Calculations on the Σ11 (77-1)/(-5-57)[1-10] asymmetric tilt grain boundary in diamond-cubic Si with PBEsol (remark: from thin grains and few k-points, so it can be tenths of an eV off; a lower structure may exist; may depend on the cell's size) yield a highest occupied state energy referenced to the bulk valence-band maximum of -0.11 eV and an energy of the lowest empty state relative to the bulk conduction-band edge of -0.02 eV.
Calculations on the Σ3 (111)[1-10] symmetric tilt grain boundary in diamond-cubic C with PBEsol (remark: from thin grains and few k-points, so it can be tenths of an eV off) yield a highest occupied state energy referenced to the bulk valence-band maximum of 0.05 eV and an energy of the lowest empty state relative to the bulk conduction-band edge of 0.25 eV.